First-principles data

At the LAK on r2SCAN geometries level, a Zn atom (bonded to 5 O at 1.94 to 2.49 Å) in amorphous In-Ga-Zn oxide (In:Ga:Zn = 3:1:2) (defect-free, quenched sample 6) (remark: such values missed their lab check; a learned potential made the glass) shows a ⁶⁷Zn quadrupolar coupling constant C_Q of -14.4 MHz.
At the r2SCAN level, a Zn atom (bonded to 4 O at 1.89 to 2.06 Å) in low-density non-crystalline InGaZnO<sub>4</sub> (mass density 5.53 g/cm³) (defect-free quenched configuration #4) (remark: such values missed their lab check; a learned potential made the glass) shows a ⁶⁷Zn quadrupolar coupling constant C_Q of -21.3 MHz and an EFG tensor asymmetry of 0.81.
According to HSE06 on r2SCAN geometries, a Zn atom (neighbours O at 1.93, 1.95 and 2.07 Å; H at 1.77 Å; nearest metal Zn at 2.96 Å; 1.77 Å from the defect) at an O vacancy holding one H (charge +1; as H on metal; the missing O was bonded to 3 In and 1 Zn; nearest metals Zn at 2.0 Å, In at 2.1 Å, In at 2.2 Å, In at 2.7 Å and Zn at 2.8 Å) in amorphous indium zinc oxide with an atomic In:Zn ratio of 1:3 (remark: such values missed their lab check; a learned potential made the glass) has a ⁶⁷Zn quadrupolar coupling constant C_Q of 24.9 MHz and an EFG tensor asymmetry of 0.69.
According to HSE06 on r2SCAN geometries, a Zn atom (neighbours O at 1.90 and 1.90 Å; H at 1.61 Å; nearest metal Zn at 2.89 Å; 1.61 Å from the defect) at an O vacancy holding two H (charge 0; as two H on metals; the missing O was bonded to 1 Ga and 3 Zn; nearest metals Zn at 1.7 Å, Zn at 1.9 Å, Zn at 1.9 Å, Ga at 2.4 Å and In at 3.5 Å) in amorphous In-Ga-Zn-O (In:Ga:Zn = 1:2:1) (remark: such values missed their lab check; a learned potential made the glass; includes a lasting rearrangement of the glass) has a ⁶⁷Zn quadrupolar coupling constant C_Q of 50.0 MHz and an EFG tensor asymmetry of 0.20.
At the r2SCAN level, a Zn atom (bonded to 5 O at 2.01 to 2.21 Å) in amorphous In-Ga-Zn oxide (In:Ga:Zn = 5:1:3) (defect-free, quenched sample 1) (remark: such values missed their lab check; a learned potential made the glass) shows a ⁶⁷Zn quadrupolar coupling constant C_Q of 13.7 MHz and an EFG tensor asymmetry of 0.76.
According to HSE06 on r2SCAN geometries, a Zn atom (bonded to 4 O; 3.67 Å from the defect) at an O vacancy holding one H (charge -1; as H on metal; the missing O was bonded to 4 Zn; nearest metals Zn at 1.6 Å, Zn at 1.8 Å, Zn at 1.9 Å, Zn at 2.1 Å and Zn at 2.9 Å) in amorphous gallium zinc oxide with an atomic Ga:Zn ratio of 1:2 (remark: such values missed their lab check; a learned potential made the glass; it may ionize in a larger cell; metals trap two of the electrons, and in HSE06 such forms are almost never as stable as charge +1) has a ⁶⁷Zn quadrupolar coupling constant C_Q of 14.7 MHz.
At the r2SCAN level, a Zn atom (bonded to 4 O; 3.72 Å from the defect) at an O vacancy (charge +2; the missing O was bonded to 1 In, 1 Ga and 1 Zn; nearest metals Zn at 2.4 Å, In at 2.9 Å, Ga at 3.2 Å, Ga at 3.3 Å and Ga at 3.4 Å) in amorphous In-Ga-Zn oxide (In:Ga:Zn = 1:3:2) (remark: such values missed their lab check; a learned potential made the glass; the sign means little, as η is near 1) shows a ⁶⁷Zn quadrupolar coupling constant C_Q of -12.5 MHz and an EFG tensor asymmetry of 0.90.
According to r2SCAN, a Zn atom (bonded to 4 O; 3.75 Å from the defect) at interstitial H (charge -1; as H on metal; nearest metals Ga at 1.5 Å, Ga at 2.3 Å, Zn at 2.5 Å, Zn at 3.0 Å and Ga at 3.1 Å) in amorphous In-Ga-Zn-O (In:Ga:Zn = 1:1:4) (remark: such values missed their lab check; a learned potential made the glass; usually not the lowest form at this charge) has a ⁶⁷Zn quadrupolar coupling constant C_Q of 13.0 MHz and an EFG tensor asymmetry of 0.26.
According to HSE06 on r2SCAN geometries, a Zn atom (bonded to 4 O; 3.18 Å from the defect) at interstitial H (charge -1; as a hydroxyl; nearest metals Zn at 2.5 Å, In at 2.6 Å, Zn at 2.6 Å, Zn at 2.9 Å and Zn at 3.0 Å) in amorphous In-Ga-Zn oxide (In:Ga:Zn = 1:1:2) (remark: such values missed their lab check; a learned potential made the glass; it may ionize in a larger cell; metals trap two of the electrons, and in HSE06 such forms are almost never as stable as charge +1; includes a lasting rearrangement of the glass; the sign means little, as η is near 1) has a ⁶⁷Zn quadrupolar coupling constant C_Q of -16.4 MHz.
According to r2SCAN, a Zn atom (bonded to 4 O; 3.80 Å from the defect) at an O vacancy (charge 0; the missing O was bonded to 1 In, 1 Ga and 2 Zn; nearest metals Ga at 1.7 Å, In at 1.8 Å, Zn at 1.9 Å, Zn at 2.8 Å and Zn at 2.9 Å) in amorphous In-Ga-Zn-O (In:Ga:Zn = 5:1:6) (remark: such values missed their lab check; a learned potential made the glass) has a ⁶⁷Zn quadrupolar coupling constant C_Q of 22.1 MHz and an EFG tensor asymmetry of 0.62.
At the r2SCAN level, a Zn atom (bonded to 4 O; 3.70 Å from the defect) at interstitial H (charge -1; as H on metal; nearest metals Ga at 1.6 Å, In at 2.1 Å, Ga at 2.9 Å, Ga at 3.3 Å and Ga at 3.7 Å) in amorphous In-Ga-Zn-O (In:Ga:Zn = 2:1:1) (remark: such values missed their lab check; a learned potential made the glass; usually not the lowest form at this charge; includes a lasting rearrangement of the glass) shows a ⁶⁷Zn quadrupolar coupling constant C_Q of -20.7 MHz and an EFG tensor asymmetry of 0.27.
According to LAK on r2SCAN geometries, a Zn atom (bonded to 4 O at 1.92 to 2.00 Å) in amorphous Ga-Zn oxide (Ga:Zn = 1:5) (defect-free, quenched sample 2) (remark: such values missed their lab check; a learned potential made the glass) has a ⁶⁷Zn quadrupolar coupling constant C_Q of 7.8 MHz.
According to r2SCAN, a Zn atom (bonded to 4 O; 3.60 Å from the defect) at an O vacancy holding two H (charge 0; as two H on metals; the missing O was bonded to 4 In; nearest metals In at 2.3 Å, In at 2.6 Å, In at 2.6 Å, In at 2.8 Å and Zn at 3.0 Å) in amorphous indium zinc oxide with an atomic In:Zn ratio of 1:2 (remark: such values missed their lab check; a learned potential made the glass) has a ⁶⁷Zn quadrupolar coupling constant C_Q of 33.4 MHz and an EFG tensor asymmetry of 0.57.